Relaxed structures from a DFT study of the gas-phase protolysis Ta(N(CH3)2)5 + N2H4 → Ta(N(CH3)2)4(NH2NH) + HN(CH3)2

They can include metastable forms and fragments. Learned potentials proposed many of the starting structures.

A free molecule (8 C, 27 H, 6 N and 1 Ta atoms, singlet), relaxed in ωB97X-D3(BJ):
42
pbc="F F F"
Ta -0.092 -0.138 -0.293
C -1.259 2.731 -0.014
H -1.446 2.562 -1.082
H -0.657 3.657 0.08
H -2.232 2.922 0.484
N -0.57 1.603 0.564
C -0.21 1.821 1.952
H 0.326 0.953 2.361
H 0.446 2.707 2.067
H -1.106 1.987 2.584
C 2.726 -1.295 0.183
H 2.975 -2.374 0.191
H 3.491 -0.779 0.795
H 2.804 -0.932 -0.848
N 1.388 -1.068 0.712
C 1.3 -1.596 2.065
H 0.298 -1.432 2.48
H 1.513 -2.682 2.09
H 2.04 -1.104 2.726
C 2.044 1.808 -1.189
H 1.799 2.101 -0.159
H 3.113 1.513 -1.21
H 1.943 2.704 -1.833
N 1.186 0.725 -1.646
C 1.523 0.377 -3.011
H 2.57 0.016 -3.092
H 0.854 -0.413 -3.375
H 1.442 1.256 -3.682
C -2.722 -0.613 1.371
H -2.912 -0.98 2.4
H -2.676 0.484 1.398
H -3.615 -0.901 0.771
N -1.498 -1.156 0.825
C -1.541 -2.602 0.795
H -2.339 -2.983 0.119
H -0.583 -3.014 0.442
H -1.743 -3.032 1.796
N -0.863 -1.096 -1.966
H -1.354 -1.979 -1.899
N -1.793 -0.008 -1.811
H -2.71 -0.285 -1.481
H -1.862 0.537 -2.662

The products' complex (10 C, 34 H, 7 N and 1 Ta atoms, singlet), relaxed in ωB97X-D3(BJ):
52
pbc="F F F"
Ta 0.24 -0.142 -0.019
C -1.257 2.526 0.785
H -0.709 3.469 0.981
H -1.506 2.514 -0.283
H -2.202 2.582 1.364
N -0.463 1.376 1.143
C 0.019 1.495 2.508
H 0.567 0.597 2.819
H 0.706 2.359 2.615
H -0.811 1.645 3.227
C -1.97 0.748 -2.375
H -1.135 0.509 -3.041
H -1.901 1.813 -2.116
H -2.92 0.576 -2.914
N -1.884 -0.088 -1.171
C -3.117 -0.027 -0.38
H -3.23 0.964 0.078
H -4.004 -0.223 -1.009
H -3.071 -0.776 0.417
C 1.354 1.105 -2.741
H 1.03 0.128 -3.12
H 0.883 1.898 -3.36
H 2.448 1.189 -2.911
N 1.021 1.251 -1.339
C 1.511 2.542 -0.882
H 1.359 2.661 0.197
H 2.597 2.649 -1.08
H 1.008 3.382 -1.403
C 2.318 -1.252 1.989
H 1.388 -1.467 2.526
H 2.982 -0.673 2.661
H 2.826 -2.214 1.779
N 2.056 -0.511 0.766
C 3.32 -0.192 0.122
H 3.157 0.358 -0.811
H 3.886 -1.116 -0.113
H 3.964 0.421 0.782
C -1.555 -1.289 2.351
H -1.895 -0.246 2.367
H -2.452 -1.941 2.302
H -1.067 -1.508 3.325
N -0.662 -1.528 1.235
C -0.374 -2.949 1.162
H 0.04 -3.333 2.117
H -1.29 -3.542 0.956
H 0.363 -3.158 0.376
N -0.574 -2.341 -2.176
H -0.381 -2.403 -3.171
H -0.605 -3.288 -1.806
N 0.417 -1.578 -1.508
H 1.352 -1.919 -1.708
H -1.779 -1.052 -1.513

The reactants' complex (10 C, 34 H, 7 N and 1 Ta atoms, singlet), relaxed in ωB97X-D3(BJ):
52
pbc="F F F"
Ta -0.036 0.072 0.068
C -2.973 0.893 0.579
H -3.853 0.332 0.204
H -3.321 1.923 0.792
H -2.658 0.438 1.529
N -1.879 0.893 -0.376
C -2.327 1.459 -1.632
H -1.513 1.464 -2.369
H -3.18 0.889 -2.058
H -2.678 2.504 -1.513
C 0.718 2.596 -1.471
H 1.733 3.034 -1.375
H 0.118 2.958 -0.627
H 0.27 3.014 -2.396
N 0.767 1.147 -1.496
C 1.437 0.68 -2.684
H 2.413 1.185 -2.827
H 1.644 -0.398 -2.626
H 0.852 0.874 -3.612
C 1.542 1.131 2.493
H 1.198 1.081 3.545
H 2.249 1.98 2.42
H 2.092 0.209 2.271
N 0.42 1.3 1.587
C -0.329 2.492 1.946
H 0.324 3.387 1.939
H -1.151 2.666 1.242
H -0.757 2.406 2.964
C -2.099 -2.249 0.698
H -1.779 -3.259 0.371
H -2.815 -2.386 1.532
H -2.671 -1.785 -0.119
N -0.989 -1.416 1.099
C -0.546 -1.762 2.437
H 0.363 -1.21 2.71
H -0.317 -2.842 2.536
H -1.323 -1.521 3.19
C 3.016 -0.422 -0.12
H 2.906 0.639 -0.376
H 3.556 -0.927 -0.947
H 3.672 -0.49 0.772
N 1.719 -1.03 0.136
C 1.909 -2.407 0.556
H 2.558 -2.963 -0.152
H 2.407 -2.469 1.545
H 0.949 -2.933 0.617
N 0.086 -2.523 -2.077
H 1.011 -2.361 -1.697
H 0.164 -2.702 -3.072
N -0.658 -1.331 -1.838
H -0.614 -0.681 -2.617
H -1.628 -1.583 -1.701
